First-principles data

According to isotropic Eliashberg theory in PBEsol, TiHf3C3N (Pm-3m) has a superconducting transition temperature from isotropic Eliashberg theory of 0.3 K.
At the r2SCAN+rVV10 level, Hg2BaNa5 (P4/mmm) shows a calculated VBM–CBM gap of 0.00 eV.
According to r2SCAN+rVV10, NaIBr2 (R-3m) has a ρ of 3.63 g/cc, a formation energy with respect to competing phases of 49 meV/atom and an E_coh of 2.27 eV atom⁻¹.
At the r²SCAN level, Hf2Si (I4/mcm) shows an atomic volume of 18.5 Å³ per atom.
According to r²SCAN, NaLiTl2S4 (I-4m2) has a heat of formation of -0.66 eV atom⁻¹.
At the r2SCAN+rVV10 level, HfAuAl (P63/mmc) shows a heat of formation of -0.57 eV atom⁻¹.
According to r2SCAN+D4, GeWO4 (C2/c) has a ρ of 6.45 g/cc and a formation energy with respect to competing phases of 199 meV/atom.
According to r²SCAN, Ni2Ca3BN4 (P-4m2) has an atomic volume of 14.0 Å³ per atom.
At the r2SCAN+rVV10 level, Sc2SbCl2 (P-3m1) shows a heat of formation of -1.76 eV atom⁻¹.
At the r²SCAN level, Rb3V5O14 (P31m) shows a heat of formation of -2.52 eV atom⁻¹.
At the r2SCAN+rVV10 level, AuK3Po2 (R-3c) shows a heat of formation of -0.83 eV atom⁻¹.
According to HSE06, NbI3Cl2 (Imm2) has a calculated Eg (direct) of 2.21 eV.
According to r²SCAN, AlB2C (C2/m) (no spin) has a heat of formation of 0.34 eV atom⁻¹.
At the HSE06 level, Ga2SrTe4 (I-4) shows a heat of formation of -0.84 eV atom⁻¹.
According to r2SCAN+D4, YAs2O4Cl (P2/c) has an atomic volume of 14.7 Å³ per atom.
According to LAK, AuCa3Na2Sb3 (Amm2) has a ρ of 4.81 g/cc.
At the r²SCAN level, BaP2O6 (P1) shows a heat of formation of -2.72 eV atom⁻¹.
At the r²SCAN level, Cs2Zn(N3)4 (Pca21) shows a heat of formation of 0.05 eV atom⁻¹.
According to r²SCAN, LiY2MgRh8 (P-4m2) has an atomic volume of 16.6 Å³ per atom.
According to r2SCAN+rVV10, Ca3RuC4N4 (R3m) has a net magnetic moment μ of 0.00 μB/atom.
According to r2SCAN, with a core hole, AlRh2Si2 (P-3m1) (element: Rh) has a site-averaged rhodium 3d5/2 XPS binding energy calculated with a core hole of 307.62 eV and a ΔEB of Rh 3d5/2 (max − min over sites) of 0.00 eV.
At the isotropic Eliashberg theory in r2SCAN level, PtSrC3 (P6/mmm) shows a superconducting transition temperature from isotropic Eliashberg theory of 0.0 K.
According to PBEsol, Zr3Si2 (P4/mbm) has a PBEsol orientation-averaged coefficient of linear thermal expansion α at 300 K in the full quasiharmonic approximation of 7.3 ×10⁻⁶ K⁻¹ and a fraction of the positive thermal expansion canceled by negative-Grüneisen modes at 300 K (PBEsol) of 0.0 %.
At the LDA level, TlNi (P6/mmm) shows a calculated VBM–CBM gap of 0.00 eV.